[r2SCAN+rVV10] Li3Sb(OH)6Cl2 (P63mc), (10-11) surface: specific surface energy = 0.3 J m-2
[r2SCAN meta-GGA] Pd5Rh (P-3m1), (0001) surface: specific surface energy = 1.5 J m-2
[r2SCAN meta-GGA] Tl5Ir3O14 (R-3m), (11-23) surface: specific surface energy = 1.2 J m-2
[r2SCAN meta-GGA] SrCs2F4 (Pbam), (010) surface: specific surface energy = 0.3 J m-2
[r2SCAN meta-GGA] Pd7SrClF15 (R3), (11-23) surface (remark: may be polar): specific surface energy = 0.7 J m-2
[r2SCAN meta-GGA] Ti4Os5Ge (P4/m), (100) surface: specific surface energy = 2.7 J m-2
[r2SCAN meta-GGA] Ba6Pd5 (R-3), (0001) surface: specific surface energy = 0.3 J m-2
[r2SCAN meta-GGA] ZnGa5HfN7 (P1), (-321) surface: specific surface energy = 1.9 J m-2